Simulation summary

β-Si3N4(0001) with 6.0 NH2 and 6.0 NH per nm², reaction N-Ti(NMe2)3* + NH3 + NH3 → N-Ti(NH2)(NMe2)2* + HNMe2 + NH3 (co-reactant's ligand exchange; following N-H* + Ti(NMe2)4 → N-Ti(NMe2)3* + HNMe2; the grafted Ti is bonded to one NH of the surface), 1.50 nm² cell by r2SCAN+rVV10 → μ_after − μ_before for the surface in this step (per cell, outward component, without any gaseous product) -0.07 e Å
Si0.5Ge0.5(100)(2×1) with two F per dimer (one on each atom), etch step F2(g) → F (on a further Si) + F (on the site's own Si), with the surface's Ge-Si and Si-Ge parted (the first reaction of F2 near the Si-Si back bond of (*Ge)(*Si)SiF2; once the site has reacted with 1 F2), at a site with one Si that starts bonded to F at 1.59, F at 1.59, Si at 2.34 and Ge at 2.38 Å, 1.22 nm² cell by r2SCAN+rVV10 (remark: one random arrangement of the alloy) → outward dipole moment of the cell with the products adsorbed, relative to the unreacted surface 0.14 e Å